| crystal | space group | system | method | result |
|---|---|---|---|---|
| 1T-HfS2 | - | Re_Hf center | r²SCAN+rVV10 | Bader charge on Re for defect charge state q = +2 1.49 e; Bader charge on Re for defect charge state q = +1 1.47 e; Bader charge on Re for defect charge state q = 0 1.39 e; Bader charge on Re for defect charge state q = -1 1.21 e; Bader charge on Re for defect charge state q = -2 1.03 e; Bader charge on Re for defect charge state q = -3 0.89 e |
| MgZnSe2 | P-4m2 | Re_Mg center, atomically ordered alloy | r²SCAN+rVV10 | Bader charge on Re for defect charge state q = +3 1.06 e; Bader charge on Re for defect charge state q = +2 0.96 e; Bader charge on Re for defect charge state q = +1 0.82 e |